ligand redistribution RhCl3(g) + Zn(C2H5)2(g) → Rh(C2H5)Cl2(g) + Zn(C2H5)Cl(g)
functional: ωB97X-D3(BJ)
remark: a ground state's spin is unsure
reacting Rh-Cl bond length in reactant 1: 2.16 Å
Mayer bond index for the Rh-Cl bond that reacts in the first reactant: 1.09
atomic charge of Rh in the first reactant from Hirshfeld population analysis: 0.47 e

post-reaction complex of the gas-phase protolysis RhCl3 + HI → RhCl2I + HCl, singlet
functional: ωB97X-D3(BJ)
Rh–Cl separation for the bond that undergoes scission in the reaction: 2.47 Å
Mayer bond order of the reaction's scissile Rh–Cl bond: 0.44
H–I separation for the bond that undergoes scission in the reaction: 3.87 Å
Mayer bond order of the reaction's scissile H–I bond: 0.00
r_Rh–I (bond formed during the reaction): 2.48 Å
MBO(Rh–I) for the bond formed during the reaction: 1.16

intermediate complex on the reactant side of the transition state for the gas-phase insertion RhCl3 + SiCl2 → Rh(SiCl3)Cl2, singlet
functional: ωB97X-D3(BJ)
Rh–Cl separation for the bond that undergoes scission in the reaction: 2.24 Å
Mayer bond order of the reaction's scissile Rh–Cl bond: 0.78
r_Rh–Si (bond formed during the reaction): 2.93 Å
MBO(Rh–Si) for the bond formed during the reaction: 0.08
r_Si–Cl (bond formed during the reaction): 2.34 Å
MBO(Si–Cl) for the bond formed during the reaction: 0.68

TS of the silylation RhCl(PF3)2(g) + SiH4(g) → Rh(SiH3)(PF3)2(g) + HCl(g), singlet path
functional: ωB97X-D3(BJ)
breaking rhodium–chlorine bond distance: 2.43 Å
Rh-Cl Mayer bond order (breaking bond): 0.54
breaking hydrogen–silicon bond distance: 2.01 Å
H-Si Mayer bond order (breaking bond): 0.21
r(Rh–Si) for the bond being formed: 2.45 Å
Rh–Si Mayer bond order (forming bond): 0.71

the gas-phase abstraction RhCl3 + SiCl3 → RhCl2 + SiCl4
functional: ωB97X-D3(BJ)
remark: a ground state's spin is unsure
reacting Rh-Cl bond length in reactant 1: 2.16 Å
Mayer bond index for the Rh-Cl bond that reacts in the first reactant: 1.09
atomic charge of Rh in the first reactant from Hirshfeld population analysis: 0.47 e

gaseous RhCl(NH2)⁺, triplet, cation of: amidochlororhodium
functional: ωB97X-D3(BJ)
Rh-Cl internuclear distance: 2.158 Å
Rh-N internuclear distance: 1.826 Å
θ_Cl-Rh-N: 102 degrees

RhCl(CO)2 + CH3OH → Rh(CH3O)(CO)2 + HCl (gas-phase protonolysis)
functional: ωB97X-D3(BJ)
reacting Rh-Cl bond length in reactant 1: 2.24 Å
Mayer bond index for the Rh-Cl bond that reacts in the first reactant: 0.84
atomic charge of Rh in the first reactant from Hirshfeld population analysis: 0.27 e
reacting H-O bond distance in reactant 2: 0.96 Å
Mayer bond order of the second reactant's reacting hydrogen–oxygen bond: 0.98

gas-phase protolysis Rh(acac)3 + HCl → Rh(acac)2Cl + Hacac, Hacac: acetylacetone (enol), acac: acetylacetonate
functional: ωB97X-D3(BJ)
length of the newly formed Rh–Cl bond in the first product: 2.22 Å
Rh-Cl Mayer BO (bond formed, product 1): 1.05
Hirshfeld charge of Rh in the first product: 0.55 e
newly formed H–O bond distance in product 2: 1.01 Å
MBO(H–O) for the new bond in the second product: 0.86